Simulation summary

## amorphous InGaZnO4 of low density (5.24 g/cm³), O atom (neighbours Ga at 1.83 Å (which has 4 O), In at 1.99 Å (4 O), Zn at 2.04 Å (4 O); 2.85 Å from the defect) at an O vacancy (charge 0; the missing O was bonded to 2 In and 1 Zn; nearest metals In at 1.8 Å, Zn at 2.1 Å, In at 2.5 Å, Ga at 3.1 Å and Ga at 3.6 Å), 1 eV broadening, energy scale calibrated to ZnO's measured peak
r²SCAN with a full core hole results
remark: not checked against measurements; a learned potential made the glass
absolute height of the 1st of 4 peaks in the oxygen K-edge absorption spectrum: 0.43 Mb
O K-edge absorption cross section at the 2nd of 4 peaks: 1.03 Mb
oxygen K-edge X-ray absorption cross section at peak 3 of 4: 0.61 Mb
O K-edge XAS peak cross-section (peak 4 of 4): 0.59 Mb